With DFT (r2SCAN), we obtain for hexagonal MoNiP [P-62m] a planar-surface αs of 46 %, a −ε1/ε2 at 633 nm of 0.00, a R(633 nm) of 49 %, a reflectance contrast between polarisations at 633 nm of 0 points, an intermediate principal plasma energy normalized to the largest of 0.97 and a daylight transmittance at a film thickness of 10 nm of 22 %. With DFT (r2SCAN), we obtain for tetragonal BaCu2Ge2 [I4/mmm] a planar-surface αs of 46 %, a −ε1/ε2 at 555 nm of 0.00, a R(555 nm) of 49 %, a daylight transmittance at a film thickness of 10 nm of 29 %, a reflectance contrast between polarisations at 555 nm of 8 points and an intermediate principal plasma energy normalized to the largest of 0.89. Calculations on tetragonal SrMgPd [P4/nmm] with DFT (r2SCAN) yield a planar-surface αs of 32 %, a −ε1/ε2 at 800 nm of 1.09, a R(800 nm) of 76 %, a daylight transmittance at a film thickness of 10 nm of 46 %, a reflectance contrast between polarisations at 800 nm of 2 points and an intermediate principal plasma energy normalized to the largest of 1. With DFT (r2SCAN), we obtain for LiPdGe2 [Pbam] (wavelength: 800, thickness: 10) a planar-surface αs of 35 %, a daylight transmittance at a film thickness of 10 nm of 19 %, a width of the spectral range with hyperbolic behavior of 0.00 eV and a reflectance contrast between polarisations at 800 nm of 4 points. With DFT (r2SCAN), we obtain for tetragonal PtAuGa4 [P4/mmm] a planar-surface αs of 26 %, a −ε1/ε2 at 633 nm of 1.22, a R(633 nm) of 72 % and a daylight transmittance at a film thickness of 10 nm of 38 %. Calculations on orthorhombic MgHgCd [Pnma] with DFT (r2SCAN) yield a planar-surface αs of 17 %, a −ε1/ε2 at 250 nm of 3.77, a R(250 nm) of 82 %, a daylight transmittance at a film thickness of 10 nm of 17 % and a reflectance contrast between polarisations at 250 nm of 2 points. Calculations on orthorhombic SrMg2Pd [Cmcm] with DFT (r2SCAN) yield a planar-surface αs of 28 %, a −ε1/ε2 at 633 nm of 1.35, a R(633 nm) of 73 %, a daylight transmittance at a film thickness of 10 nm of 45 %, a reflectance contrast between polarisations at 633 nm of 21 points and an average interband ε2 from 800 to 2500 nm of 34.3. With r2SCAN+rVV10, we obtain for trigonal Sc3In2Se4 [P-3m1] a planar-surface αs of 52 %, a −ε1/ε2 at 633 nm of 0.00, a R(633 nm) of 29 %, a daylight transmittance at a film thickness of 10 nm of 52 % and a reflectance contrast between polarisations at 633 nm of 2 points. Calculations on trigonal Pd2Te4Se3 [P3m1] with r2SCAN+rVV10 yield a planar-surface αs of 30 %, a −ε1/ε2 at 633 nm of 0.57, a R(633 nm) of 71 %, a daylight transmittance at a film thickness of 10 nm of 16 %, a reflectance contrast between polarisations at 633 nm of 0 points and an average interband ε2 from 800 to 2500 nm of 62.5. Calculations on hexagonal LiAlB4 [P6/mmm] with DFT (r2SCAN) yield a planar-surface αs of 28 %, a −ε1/ε2 at 555 nm of 0.71, a R(555 nm) of 60 %, a daylight transmittance at a film thickness of 10 nm of 60 %, a reflectance contrast between polarisations at 555 nm of 31 points and an intermediate principal plasma energy normalized to the largest of 1. Calculations on rhombohedral Lu2In3Sn3 [R-3m] with r2SCAN+rVV10 yield a planar-surface αs of 24 %, a −ε1/ε2 at 633 nm of 0.87, a R(633 nm) of 75 %, a daylight transmittance at a film thickness of 10 nm of 19 %, a reflectance contrast between polarisations at 633 nm of 0 points and an average interband ε2 from 800 to 2500 nm of 53.5. Calculations on Y2MgNi2 [P4/mbm] with DFT (r2SCAN) yield a planar-surface αs of 35 %, a −ε1/ε2 at 250 nm of 0.63, a R(250 nm) of 46 % and a daylight transmittance at a film thickness of 10 nm of 27 %. With DFT (r2SCAN), we obtain for tetragonal Sr2ScPd7P3 [I-4m2] a planar-surface αs of 46 %, a −ε1/ε2 at 633 nm of 0.11, a R(633 nm) of 54 %, a daylight transmittance at a film thickness of 10 nm of 32 %, a reflectance contrast between polarisations at 633 nm of 9 points and an intermediate principal plasma energy normalized to the largest of 1. Calculations on monoclinic Ir3O6(O2) [P2/m] with DFT (r2SCAN) yield a planar-surface αs of 58 %, a −ε1/ε2 at 633 nm of 0.37, a R(633 nm) of 45 % and a daylight transmittance at a film thickness of 10 nm of 67 %. With r2SCAN+rVV10, we obtain for trigonal HfZrBCl2 [P3m1] a planar-surface αs of 61 %, a −ε1/ε2 at 633 nm of 0.00 and a R(633 nm) of 35 %. With DFT (r2SCAN), we obtain for cubic MoZn3 [Pm-3m] a planar-surface αs of 56 %, a −ε1/ε2 at 633 nm of 0.00 and a R(633 nm) of 40 %.